Calculated properties

* Pd3Se (110) surface [Cmcm], terminated by Pd over Se: r2SCAN surface energy per unit area 1.1 J m-2
* monoclinic zirconia, N_{O} defect: HSE06 total magnetic moment in charge state +5 0 Bohr magnetons, total magnetic moment in charge state +4 1 Bohr magnetons, total magnetic moment in charge state +2 1 Bohr magnetons, total magnetic moment in charge state -1 0 Bohr magnetons
* Al4Mg2Si5O18 [Cccm], Be_{Al} defect, site 8k at 0.25 0.25 0.25: r2SCAN with HSE06 band edges (remark: further charges may be stable) ZPL (e⁻ capture at q = 0) 4.47 eV, relaxation energy E_rel (electron capture, initial charge 0) 1.47 eV, mean energy of the phonons coupled to electron capture by a center of charge 0 89 meV, lower bound on the electron–phonon coupling strength (Huang–Rhys S) for electron capture at defect charge 0 16.5, classical barrier for nonradiative electron capture in the 0 charge state 1.53 eV, peak photon energy emitted if electron capture by the 0 charge state is radiative 3.00 eV
* ordered CuAlTe1.5Se0.5 [C2], F_{Te} defect, site 2a at 0 0.74 0, in the growth that favours it most: r2SCAN+rVV10 with HSE06 band edges formation energy for EF in the middle of the band gap 2.69 eV